When atomic O on Ru(10-15) pre-covered by ethylbenzene at 1.8 molecules/nm² (1.69 nm² cell, PhEt: ethylbenzene) is calculated with RPBE//rev-vdW-DF2 (remark: the same calculation in rev-vdW-DF2 missed its lab check on clean surfaces), the E_form using H2O gas and H2 gas as references is -0.69 eV.
We ran LAK on r²SCAN geometries on an O atom (bonded to 2 Ga and 1 Zn at 1.83 to 2.10 Å) in amorphous ternary oxide containing gallium and zinc in a mole ratio of 2 to 1 (quenched sample no. 6, free of defects) (remark: such values missed their lab check; a learned potential made the glass) and found that its ¹⁷O NMR quadrupolar coupling parameter C_Q is 4.68 MHz.
We ran optB88-vdW//rev-vdW-DF2 on the reaction Ni(dmap)2* → Ni(dmap)* + dmap* on Ni/Si-terminated NiSi(111) precovered with 13.0 Si per nm² (1.54 nm² cell, dmap: 1-dimethylamino-2-propoxide) (remark: the same calculation in rev-vdW-DF2 missed its lab check on clean surfaces' barriers; the surface itself rearranges; the search may have missed a lower arrangement of the layer) and found that its reverse activation energy relative to the separately adsorbed products is 3.51 eV.
We ran r²SCAN ΔSCF on an O atom (of a hydroxyl; neighbours Ga at 1.82 Å (which has 4 O), Ga at 2.05 Å (6 O); H at 0.980 Å; 0.98 Å from the defect) at interstitial H (charge -1; as a hydroxyl; nearest metals Ga at 2.3 Å, Ga at 2.6 Å, In at 2.7 Å, Ga at 2.8 Å and Ga at 3.1 Å) in amorphous ternary oxide containing indium and gallium in a mole ratio of 1 to 5 (remark: a learned potential made the glass; metals trap two of the electrons, and in HSE06 such forms are almost never as stable as charge +1; without the cell's charged background, about 0.2 eV higher per unit of positive charge) and found that its O 1s binding energy relative to the average for oxygen in the defect-free film is 1.67 eV.
When the band of the C-C stretch of CH3 bonded to C (mixed with the rock of CH3 bonded to C; the higher in wavenumber of 2 such; 3 modes per cell) at the reacting site after the step O-H* + Hf(OiPr)4 → O-Hf(OiPr)3* + iPrOH on alpha-cristobalite SiO2 (101) surface carrying 4.9 × 10¹⁴ single silanols/cm² (1.6 nm² surface cell) is calculated with rev-vdW-DF2 (remark: not checked against measurements; the product may have lower forms), the IR band intensity per simulation cell (electric field along the surface normal) is 9.7 km/mol.
When the Y-F pair (Y_Hf–F_O) in HfSiO4 (I4_1/amd) (charge -1, spin 1/2, about Cs symmetry, nucleus: Y with 7 O at 2.20 to 2.37 Å and 1 F at 2.34 Å, part of the defect, 4.19 Å from the atom with the most spin) is calculated with DD-PBE0 on HSE06 geometries (remark: this charge is never the stable one), the Voronoi spin population of the atom is 0.000 electrons.
We ran r²SCAN on HSE06 geometries on F on O's site next to In on Hf's site in monoclinic HfO2 (P21/c) (charge +1, spin 1/2, on the O site with 3 Hf at a mean 2.08 Å, about C1 symmetry, nucleus: O with 3 Hf at 2.04 to 2.19 Å, 2.77 Å from the atom with the most spin) (remark: the sign means little, as η is near 1) and found that its CQ(¹⁷O) is -1.58 MHz.
We ran LDA on α-In2Se3-type monolayer In2SSe2 (Se-In-S-In-Se, bottom to top) (6-fold metals, middle anion centred, AbCaB, polar-phase lattice parameters) (remark: not checked against measurements) and found that its total energy referenced to the polar state is 133.60 meV per 5-atom cell.
We ran ωB97M-V/C-PCM//B3LYP-D4 on HF-mediated Si–O bond scission in the SiO2 model cluster Si(OH)F2-OSiH3 in water (no added explicit water, 1 mol L⁻¹ etchant, alternative associative mechanism to the lowest-lying path found) (remark: this method missed its lab check) and found that its maximum Gibbs energy rise from the reactants or any minimum to a later transition state at 25 °C is 103.5 kJ mol⁻¹.
We ran r²SCAN on tetragonal WB (remark: not checked against measurements) and found that its G/A (ballistic) across (001) is 0.567 ×10¹⁵ S/m², its G/A (ballistic) across (100) is 0.781 ×10¹⁵ S/m², its G/A (ballistic) across (110) is 0.753 ×10¹⁵ S/m², its G/A (ballistic) across (101) is 0.777 ×10¹⁵ S/m², its G/A (ballistic) across (111) is 0.752 ×10¹⁵ S/m² and its direction-averaged specific Sharvin conductance is 0.715 ×10¹⁵ S/m².
When an In atom (with a share of the trapped electrons; neighbours O at 2.10, 2.24, 2.28 and 2.46 Å; nearest metal Ga at 2.62 Å; 2.2 Å from the defect) at an O vacancy holding one H (charge -1; as H on metal; the missing O was bonded to 3 In and 1 Ga; nearest metals Ga at 1.8 Å, In at 2.2 Å, In at 2.4 Å, In at 2.5 Å and Ga at 3.4 Å) in amorphous In-Ga-Zn oxide (In:Ga:Zn = 2:1:2) is calculated with r²SCAN (remark: not checked against measurements; a learned potential made the glass; it may ionize in a larger cell; metals trap two of the electrons, and in HSE06 such forms are almost never as stable as charge +1; without the cell's charged background, about 0.2 eV higher per unit of positive charge; with the core hole its sign may differ), the In 1s binding energy shift in the initial-state approximation, relative to the In mean in the pristine film is 0.15 eV and the In 1s binding energy shift without final-state effects, relative to the same atom in the absence of the defect is -0.20 eV.
We ran LAK with a full core hole on r²SCAN geometries on an O atom (neighbours In at 2.10 Å (which has 5 O), In at 2.12 Å (5 O), In at 2.25 Å (6 O), In at 2.41 Å (6 O)) in amorphous indium gallium zinc oxide with an atomic ratio of In:Ga:Zn = 2:1:1 (sample 5, generated by quenching, no defect introduced, smeared by 1 eV, energy axis anchored to the peak position measured for ZnO) (remark: not checked against measurements; a learned potential made the glass) and found that its cross section at the 1st of 2 maxima in the O K-edge NEXAFS spectrum is 1.31 Mb and its oxygen K-edge photoabsorption cross section at peak 2 of 2 is 0.63 Mb.